Computed values

[transition-state theory on rev-vdW-DF2//r2SCAN+rVV10] otherwise hydrogen-terminated Si(001) 2x1 surface, reaction SiCl4(g) → SiCl3* + Cl* (dissociative adsorption; SiCl3 goes to the Ge atom and Cl to the Si atom) at neighbouring atoms of two dimers in one row (bare Si and bare Ge), 2.36 nm² supercell (remark: r2SCAN+rVV10 missed its lab check on barriers): log10 of the reaction rate per free site in s⁻¹ from the gas at 1 Torr and 400 °C = 2.4, log10 of the reaction rate per free site in s⁻¹ from the gas at 1 Torr and 600 °C = 2.4, log10 of the reaction rate per free site in s⁻¹ from the gas at 1 Torr and 800 °C = 2.4, log10 of the reaction rate per free site in s⁻¹ from the gas at 1 Torr and 1000 °C = 2.4, log10 k (s⁻¹) for barrier crossing from the adsorbed state, 400 °C = 11.0, log10 k (s⁻¹) for barrier crossing from the adsorbed state, 600 °C = 11.3
[transition-state theory on ωB97M-V//r2SCAN+rVV10] (110)-oriented rutile TiO2 with a bare surface, etch step COF2(g) → COF (on 1 O) + F (on 1 Ti) (COF2 breaking its C-F bond), 1.15 nm² supercell (remark: not checked against measurements; sensitive to the slab's thickness): log10 of the reaction rate per free site (s⁻¹) from the gas at 1 Torr and 250 °C = -1.2, log10 of the reaction rate per free site (s⁻¹) from the gas at 1 Torr and 600 °C = -0.1, log10 k (k in s⁻¹) at 25 °C, starting from the adsorbed state = -2.9, log10 k (k in s⁻¹) at 250 °C, starting from the adsorbed state = 3.5, log10 k (k in s⁻¹) at 600 °C, starting from the adsorbed state = 6.9
[transition-state theory on r2SCAN+rVV10] Si(100)(2×1) with two H atoms per dimer (one on each Si), etch step (*Si)2SiBr2 + HBr(g) → (*Si)SiBr3 + *SiH (HBr breaking the Si-Si back bond; once the site has reacted with 1 HBr), cell area 1.18 nm² (remark: this method missed its lab check on barriers): log10 of the reaction rate per free site in s⁻¹ from the gas phase at 1 Torr and 25 °C = -16.8, log10 of the reaction rate per free site in s⁻¹ from the gas phase at 1 Torr and 250 °C = -8.3, log10 of the reaction rate per free site in s⁻¹ from the gas phase at 1 Torr and 600 °C = -3.7, log₁₀ of the surface reaction rate constant k (s⁻¹) from the adsorbed state at 25 °C = -9.9, log₁₀ of the surface reaction rate constant k (s⁻¹) from the adsorbed state at 250 °C = -0.6
[transition-state theory on rev-vdW-DF2//r2SCAN+rVV10] hydroxylated α-cristobalite SiO2(101) with 4.9 single silanols per nm², reaction O-Zr(NMe2)3* + NH3 → O-Zr(NH2)(NMe2)2* + HNMe2 (co-reactant's ligand exchange; following O-H* + Zr(NMe2)4 → O-Zr(NMe2)3* + HNMe2; the grafted Zr is bonded to one O and one OH of the surface), 1.63 nm² supercell (remark: r2SCAN+rVV10 missed its lab check on barriers; a barrierless path may exist; a lower path may exist): log10 of the reaction rate per free site in s⁻¹ from the gas at 1 Torr and 100 °C = -4.6, log10 of the reaction rate per free site in s⁻¹ from the gas at 1 Torr and 200 °C = -3.3, log10 of the reaction rate per free site in s⁻¹ from the gas at 1 Torr and 300 °C = -2.4, log10 of the reaction rate per free site in s⁻¹ from the gas at 1 Torr and 400 °C = -1.8, log10 k (s⁻¹) for barrier crossing from the adsorbed state, 100 °C = -1.1, log10 k (s⁻¹) for barrier crossing from the adsorbed state, 200 °C = 1.7
[transition-state theory on r2SCAN+rVV10] Si(001) 2×1 surface, H-terminated away from the reaction site, with one P atom in the nearest top-layer site of the same kind not bonded to the reaction site, reaction Si2H6(g) → SiH3* + SiH3* (dissociative adsorption) at the two atoms of one dimer (bare Si and bare Si), P not H-terminated, 2.36 nm² slab cell (remark: this method missed its lab check on barriers): log10 of the reaction rate per free site in s⁻¹ from the gas at 1 Torr and 400 °C = 1.5, log10 of the reaction rate per free site in s⁻¹ from the gas at 1 Torr and 600 °C = 1.7, log10 of the reaction rate per free site in s⁻¹ from the gas at 1 Torr and 800 °C = 1.9, log10 of the reaction rate per free site in s⁻¹ from the gas at 1 Torr and 1000 °C = 2.0, log10 k (s⁻¹) for barrier crossing from the adsorbed state, 400 °C = 9.2, log10 k (s⁻¹) for barrier crossing from the adsorbed state, 600 °C = 10.0
[transition-state theory on r2SCAN+rVV10] otherwise hydrogen-terminated Ge(001) 2x1 surface, reaction Si3H8(g) → SiH(SiH3)2* + H* (dissociative adsorption) at the two atoms of one dimer (bare Ge and bare Ge), 2.56 nm² supercell (remark: this method missed its lab check on barriers): log10 of the reaction rate per free site in s⁻¹ from the gas at 1 Torr and 300 °C = 1.0, log10 of the reaction rate per free site in s⁻¹ from the gas at 1 Torr and 400 °C = 0.9, log10 of the reaction rate per free site in s⁻¹ from the gas at 1 Torr and 500 °C = 0.9, log10 k (s⁻¹) for barrier crossing from the adsorbed state, 300 °C = 8.4, log10 k (s⁻¹) for barrier crossing from the adsorbed state, 400 °C = 9.0, log10 k (s⁻¹) for barrier crossing from the adsorbed state, 500 °C = 9.5
[transition-state theory on r2SCAN+rVV10] Si(001) 2×1 surface, H-terminated away from the reaction site, with one As atom in the nearest top-layer site of the same kind not bonded to the reaction site, reaction SiHCl3(g) → SiHCl2* + Cl* (dissociative adsorption) at the two atoms of one dimer (bare Si and bare Si), As not H-terminated, 2.36 nm² slab cell (remark: this method missed its lab check on barriers): log10 of the reaction rate per free site in s⁻¹ from the gas at 1 Torr and 400 °C = 2.0, log10 of the reaction rate per free site in s⁻¹ from the gas at 1 Torr and 600 °C = 1.9, log10 of the reaction rate per free site in s⁻¹ from the gas at 1 Torr and 800 °C = 1.9, log10 of the reaction rate per free site in s⁻¹ from the gas at 1 Torr and 1000 °C = 1.9, log10 k (s⁻¹) for barrier crossing from the adsorbed state, 400 °C = 10.4, log10 k (s⁻¹) for barrier crossing from the adsorbed state, 600 °C = 10.7
[transition-state theory on RPBE//r2SCAN+rVV10] clean InP(110), reaction AsH3(g) → AsH2* + H* (dissociative adsorption; AsH2 goes to the In atom and H to the P atom) at two top atoms that surface each other across a trough (bare In and bare P), 1.47 nm² cell (remark: r2SCAN+rVV10 missed its lab check on barriers): log10 of the reaction rate per free site (s⁻¹) from the gas phase at 1 Torr and 400 °C = 0.8, log10 of the reaction rate per free site (s⁻¹) from the gas phase at 1 Torr and 550 °C = 1.2, log10 of the reaction rate per free site (s⁻¹) from the gas phase at 1 Torr and 700 °C = 1.5
[transition-state theory on rev-vdW-DF2//r2SCAN+rVV10] (001)-(2×1) surface of Si0.75Ge0.25 strained to silicon (−1.0%), hydrogen-terminated away from the reaction site, reaction Si2H6(g) → SiH3* + SiH3* (dissociative adsorption; SiH3 goes to the Si atom and SiH3 to the Ge atom) at the two atoms of one dimer (bare Si and bare Ge), 2.36 nm² supercell (remark: r2SCAN+rVV10 missed its lab check on barriers; one random arrangement of the alloy): log10 of the reaction rate per free site in s⁻¹ from the gas at 1 Torr and 400 °C = -0.6, log10 of the reaction rate per free site in s⁻¹ from the gas at 1 Torr and 600 °C = 0.1, log10 of the reaction rate per free site in s⁻¹ from the gas at 1 Torr and 800 °C = 0.5, log10 of the reaction rate per free site in s⁻¹ from the gas at 1 Torr and 1000 °C = 0.9, log10 k (s⁻¹) for barrier crossing from the adsorbed state, 400 °C = 7.5, log10 k (s⁻¹) for barrier crossing from the adsorbed state, 600 °C = 8.7
[transition-state theory on r2SCAN+rVV10] LiF(100), ligand transfer F* + HCl → Cl* + HF, which hands Cl to a top Li atom (originally bonded to 5 F), 1.18 nm² cell (remark: this method missed its lab check on barriers; a lower path may exist): log10 of the reaction rate per free site (s⁻¹) from the gas at 1 Torr and 150 °C = -4.0, log10 of the reaction rate per free site (s⁻¹) from the gas at 1 Torr and 250 °C = -2.6, log10 of the reaction rate per free site (s⁻¹) from the gas at 1 Torr and 350 °C = -1.7, log10 k (k in s⁻¹) at 150 °C, starting from the adsorbed state = 2.0, log10 k (k in s⁻¹) at 250 °C, starting from the adsorbed state = 4.0, log10 k (k in s⁻¹) at 350 °C, starting from the adsorbed state = 5.3
[transition-state theory on ωB97M-V//r2SCAN+rVV10] fluorinated β-Ga2O3(010), with 11.6 F per nm², ligand transfer F* + SiCl4 → Cl* + SiFCl3, which hands Cl to a top Ga atom (originally bonded to 3 F and 2 O), 1.37 nm² cell (remark: r2SCAN+rVV10 missed its lab check on barriers; the surface is metastable, as it has a lower form): log10 of the reaction rate per free site (s⁻¹) from the gas at 1 Torr and 150 °C = 3.6, log10 of the reaction rate per free site (s⁻¹) from the gas at 1 Torr and 250 °C = 3.0, log10 of the reaction rate per free site (s⁻¹) from the gas at 1 Torr and 350 °C = 2.6, log10 k (k in s⁻¹) at 150 °C, starting from the adsorbed state = 8.2, log10 k (k in s⁻¹) at 250 °C, starting from the adsorbed state = 9.1, log10 k (k in s⁻¹) at 350 °C, starting from the adsorbed state = 9.7
[transition-state theory on rev-vdW-DF2//r2SCAN+rVV10] bare Ir(111), reaction MoF6 → MoF5* + F* (dissociative adsorption), 1.02 nm² cell (remark: r2SCAN+rVV10 missed its lab check on barriers; a lower path may exist; other bonds change too): log10 of the reaction rate per free site in s⁻¹ from the gas at 1 Torr and 100 °C = 0.8, log10 of the reaction rate per free site in s⁻¹ from the gas at 1 Torr and 200 °C = 0.8, log10 of the reaction rate per free site in s⁻¹ from the gas at 1 Torr and 300 °C = 0.8, log10 of the reaction rate per free site in s⁻¹ from the gas at 1 Torr and 400 °C = 0.8, log10 k (s⁻¹) for barrier crossing from the adsorbed state, 100 °C = 6.1, log10 k (s⁻¹) for barrier crossing from the adsorbed state, 200 °C = 7.3
[transition-state theory on rev-vdW-DF2//r2SCAN+rVV10] bare AlN(10-10), etch step CH3Cl(g) → CH3 (on 1 Al and 1 N) + Cl (on 1 Al) (CH3Cl breaking its C-Cl bond), 0.93 nm² cell (remark: not checked against measurements): log10 of the reaction rate per free site in s⁻¹ from the gas phase at 1 Torr and 250 °C = -0.3, log10 of the reaction rate per free site in s⁻¹ from the gas phase at 1 Torr and 600 °C = 1.0, log₁₀ of the surface reaction rate constant k (s⁻¹) from the adsorbed state at 25 °C = -6.5, log₁₀ of the surface reaction rate constant k (s⁻¹) from the adsorbed state at 250 °C = 1.6, log₁₀ of the surface reaction rate constant k (s⁻¹) from the adsorbed state at 600 °C = 6.0
[transition-state theory on rev-vdW-DF2//r2SCAN+rVV10] β-phase Si3N4(0001) with mixed surface termination, 6.0 NH2 plus 6.0 NH per nm², etch step (*N)2(*NH)Si(NH2) + HF(g) → (*N)(*NH)SiF(NH2) + *NH (HF breaking the Si-N back bond (to *N)), 1.50 nm² supercell (remark: r2SCAN+rVV10 missed its lab check on barriers; a higher saddle may lie on the way): log10 of the reaction rate per free site (s⁻¹) from the gas at 1 Torr and 250 °C = -8.9, log10 of the reaction rate per free site (s⁻¹) from the gas at 1 Torr and 600 °C = -4.4, log10 k (k in s⁻¹) at 25 °C, starting from the adsorbed state = -19.1, log10 k (k in s⁻¹) at 250 °C, starting from the adsorbed state = -5.6, log10 k (k in s⁻¹) at 600 °C, starting from the adsorbed state = 1.7
[transition-state theory on r2SCAN+rVV10] H-covered Ge(001)-2×1, reaction SiCl2(g) + H* → SiHCl2* (insertion in a surface bond) at a surface Sn atom next to Ge, 2.56 nm² cell (remark: not checked against measurements): log10 of the reaction rate per free site in s⁻¹ from the gas at 1 Torr and 300 °C = 3.7, log10 of the reaction rate per free site in s⁻¹ from the gas at 1 Torr and 400 °C = 3.4, log10 of the reaction rate per free site in s⁻¹ from the gas at 1 Torr and 500 °C = 3.2, log10 k (s⁻¹) for barrier crossing from the adsorbed state, 300 °C = 8.5, log10 k (s⁻¹) for barrier crossing from the adsorbed state, 400 °C = 9.2, log10 k (s⁻¹) for barrier crossing from the adsorbed state, 500 °C = 9.6